| Crystal | Symmetry | Functional | Result |
|---|---|---|---|
| HfFeSi2 | Immm | r2SCAN meta-GGA | states at Fermi level with spin-orbit coupling 0.41 per eV per atom; cohesive energy with spin-orbit coupling 5.56 eV/atom |
| Ca2Au | C2/m | r2SCAN meta-GGA | states at Fermi level with spin-orbit coupling 0.74 per eV per atom |
| Sc3PTe2 | C2/m | r2SCAN meta-GGA | states at Fermi level with spin-orbit coupling 0.58 per eV per atom |
| Ba6Au5As | Immm | r2SCAN meta-GGA | states at Fermi level with spin-orbit coupling 0.69 per eV per atom |
| HfMn4Sn | F-43m | r2SCAN meta-GGA | states at Fermi level with spin-orbit coupling 0.69 per eV per atom |
| Sc4CuC2Bi | P-6m2 | r2SCAN meta-GGA | states at Fermi level with spin-orbit coupling 0.36 per eV per atom |
| Ta5Nb4Au2 | P-1 | r2SCAN meta-GGA | states at Fermi level with spin-orbit coupling 0.88 per eV per atom |
| Sr2AuZn2 | Amm2 | r2SCAN meta-GGA | states at Fermi level with spin-orbit coupling 0.67 per eV per atom |
| SrPtSn2Ge | I4mm | r2SCAN meta-GGA | states at Fermi level with spin-orbit coupling 0.25 per eV per atom |
| CrAu8Zn2 | C2/m | r2SCAN meta-GGA | states at Fermi level with spin-orbit coupling 0.32 per eV per atom |
| TaRu6Al5 | Cmmm | r2SCAN meta-GGA | states at Fermi level with spin-orbit coupling 0.68 per eV per atom; cohesive energy with spin-orbit coupling 5.93 eV/atom |
| Pt2CuSn | I4/mmm | r2SCAN meta-GGA | states at Fermi level with spin-orbit coupling 0.26 per eV per atom |
| HfRh2Zn | P4/mmm | r2SCAN meta-GGA | states at Fermi level with spin-orbit coupling 0.13 per eV per atom; cohesive energy with spin-orbit coupling 5.38 eV/atom |
| CoPd12Au3 | P4/mmm | r2SCAN meta-GGA | states at Fermi level with spin-orbit coupling 1.01 per eV per atom |
| Mg2HfNi9 | R-3m | r2SCAN meta-GGA | states at Fermi level with spin-orbit coupling 0.73 per eV per atom; cohesive energy with spin-orbit coupling 4.43 eV/atom |
| Ba6Bi2PSe | P2_1/c | r²SCAN+rVV10 | states at Fermi level with spin-orbit coupling 0.36 per eV per atom |